- amorphous-phase InGaZnO4, O atom (bonded to 1 In, 1 Ga and 2 Zn; 3.09 Å from the defect) at an O vacancy (charge 0; the missing O was bonded to 1 In, 1 Ga and 2 Zn; nearest metals Ga at 1.5 Å, Zn at 1.7 Å, In at 2.3 Å, Zn at 2.6 Å and Zn at 3.3 Å): HSE06 on r²SCAN geometries (remark: such values missed their lab check; a learned potential made the glass) ¹⁷O NMR quadrupolar coupling parameter C_Q 2.39 MHz